Q: What does DFT (PBEsol) give for a 5-atom Mn cluster on bare θ-TaN(0001), ending in Ta (unreacted with the surface) (remark: the same calculation in r2SCAN+rVV10 missed its lab check; a larger cell may hold a lower, longer shape; the heaped form may be barely stable, or a saddle)?
A: The E(heaped or upright) − E(flat-lying) is 1.54 eV.